Computed values

BiPtSr (space group Pnma); r2SCAN; magnetic moment: 0.00 μ_B/atom
Lu10Mg3Ti3O24 (space group P-1); r²SCANh; formation energy from the elements: -3.62 eV per atom
Ag3NbS4 (space group I-42m); vdW-DF-cx; D_calc: 5.41 g/cm3; ΔE vs. competing phases: 70 meV atom⁻¹
V₂AlS₄ (space group I-4m2); r2SCAN; atomic volume: 18.1 Å³ per atom
CoV₃Ta₂ (space group P6₃/mmc); r2SCAN; formation energy from the elements: -0.17 eV per atom
Mn₇O₆F₂ (space group Imm2); r²SCAN+U; D_calc: 4.28 g/cm3; ΔE vs. competing phases: 92 meV atom⁻¹
Li₅SiP₃ (space group Imm2); r2SCAN; magnetic moment: 0.00 μ_B/atom
CsCl-type ZnRh; r²SCAN+rVV10; formation energy from the elements: -0.43 eV per atom
ZnFeCl4 (space group R-3m); r²SCAN+U+rVV10; D_calc: 3.43 g/cm3; ΔE vs. competing phases: 9 meV atom⁻¹
MnOHF (space group Pmn2₁); r²SCAN+U; formation energy from the elements: -2.06 eV per atom
K2CoMnS4 (space group P2/m); r2SCAN; atomic volume: 19.8 Å³ per atom
IrTeCl (space group C2/m); r²SCAN+D4; atomic volume: 23.9 Å³ per atom
rutile-type VF₂; r²SCAN+U; D_calc: 3.94 g/cm3; ΔE vs. competing phases: -117 meV atom⁻¹; vs experimental value: density = 3960 kg/m³ (tetragonal)
FeCoSi (space group P3m1); r2SCAN; formation energy from the elements: -0.36 eV per atom
Be₂Cu₂Co (space group P4/mmm); r2SCAN; D_calc: 7.14 g/cm3; ΔE vs. competing phases: 11 meV atom⁻¹; cohesive energy of the solid: 4.18 eV per atom; density of states at the Fermi level: 0.25 per eV per atom
DyNaS₂ (space group R-3m); r2SCAN; D_calc: 4.61 g/cm3; ΔE vs. competing phases: -161 meV atom⁻¹